{"compound": "CaPtGe", "space_group": "P2_1/c", "method": "GGA-PBEsol", "bulk modulus [GPa]": 68}
{"compound": "(010) InGaS2Se surface", "space_group": "Cm", "system": "d_slab = 5.7 Å", "method": "HSE", "average nearest-neighbor distance ⟨dNN⟩ [angstrom]": 2.291, "separation of the film's two opposite outermost atomic planes [angstrom]": 6.642, "minimum distance between any two atoms [angstrom]": 2.171}
{"compound": "(11-20) Hf3VAl2C2 surface", "space_group": "P3m1", "system": "d_slab = 7.9 Å", "method": "r²SCAN", "remark": "doubtful", "surface energy σ [J m⁻²]": 2.27}
{"compound": "Sc4CSe3", "space_group": "Cmmm", "method": "GGA-PBEsol", "ΘD (elastic) [K]": 464.7}